At the GLLB-SC level, trigonal C2SiTi in P3m1 (remark: doubtful) shows a hole effective mass (harmonic mean over directions) of 2.311 mₑ.
According to DFT-PBEsol, rhombohedral YBiGa2O6 (yttrium bismuth gallium oxide) in R3 has a hole effective mass (harmonic mean over directions) of 1.880 mₑ.
According to DFT-PBEsol, rhombohedral CaPbTe2 (calcium lead telluride) in R-3m has a hole effective mass (harmonic mean over directions) of 0.250 mₑ, an arithmetic mean of the Voigt and Reuss shear moduli of 23.86 GPa, an aggregate Young's modulus Y (VRH) of 60.27 GPa, an elastic stiffness coefficient c11 of 71.16 GPa and an elastic stiffness coefficient c12 of 21.33 GPa.
At the DFT-PBEsol level, rhombohedral ordered NaO3I0.75Br0.25 in R3 (remark: doubtful) shows a hole effective mass (harmonic mean over directions) of 2.684 mₑ.
At the rev-vdW-DF2 level, SnO2 in P63mc shows a hole effective mass (harmonic mean over directions) of 1.514 mₑ.
According to PBE+D3(BJ), a 2D slab of 3R-molybdenum diselenide in R3m (4 layers) has a hole effective mass (harmonic mean over directions) of 0.878 mₑ.
At the DFT-r2SCAN level, triclinic ordered Al0.25In0.75P0.5As0.5 in P1 shows a hole effective mass (harmonic mean over directions) of 0.186 mₑ and a ΔH_mix relative to In2PAs (Cm) and Al2PAs (Cm) of 6.675 meV atom⁻¹.
According to PBE+D3(BJ), monoclinic AlGa2Li3OS5 in Cm (remark: doubtful) has a hole effective mass (harmonic mean over directions) of 0.546 mₑ.
At the DFT (LDA) level, rhombohedral TaVW2O11 (tantalum vanadium tungsten oxide) in R3m (remark: doubtful) shows a hole effective mass (harmonic mean over directions) of 2.399 mₑ.
According to DFT-PBEsol, monoclinic Al6AsP2Sb3 in Cm has a hole effective mass (harmonic mean over directions) of 0.202 mₑ.
According to rev-vdW-DF2, monoclinic ordered W0.25Mo0.75S1.25Se0.75 in Pm has a hole effective mass (harmonic mean over directions) of 0.871 mₑ.
At the r²SCAN+D3(BJ) level, a sheet of monoclinic InSe in C2/m (4 layers) shows a hole effective mass (harmonic mean over directions) of 0.942 mₑ.